Simulation summary

With PBE, we obtain for the (11-20) surface of HfNbCN (R3m) (8.0 Å film) an E_vac − E_F of 3.46 eV.

With PET-MAD-S 1.6+D3(BJ) (machine-learned potential), we obtain for RbAgB2F8 (#38) a volume of 15.3 Å^3/atom.

With PBE, we obtain for the orthorhombic WP2(010) surface (film 5.6 angstroms in thickness) an E_vac − E_F of 5.01 eV.

With PBE, we obtain for a substitutional lead impurity at the scandium site (site 1 of 2) in Y2Sc2AlN5 (#8) (x_Pb = 25%) (remark: doubtful: the moment doesn't fit the electron count, so bands are partly filled on this k-mesh) a calculated maximum bandgap in the neighbourhood of the Fermi energy of 0.525 eV and a calculated occupied-unoccupied gap of 0.000 eV.